First-principles data

MnCl3 (P3212), free-standing 2D crystal, number of layers: 2 by LDA (remark: not the ground state) => net spin moment 1.0 μB per atom